Q: What does DFT (r2SCAN) give for GeSc<sub>4</sub>Te<sub>4</sub> (110) (C2/m) (7.6-Å-thick slab)?
A: The mean NN distance is 2.691 Å, the height difference between the highest and lowest nuclei in the film is 7.644 Å and the minimum atomic pair distance r<sub>min</sub> is 2.521 Å.

Q: What does vdW-DF-cx give for a (11-20) surface slab of Ga<sub>2</sub>Ir<sub>2</sub>MgSc (around 9 Å in thickness) (remark: doubtful)?
A: The electronic density of states near the Fermi level (within about 0.2 eV) is 0.438 states/eV per atom.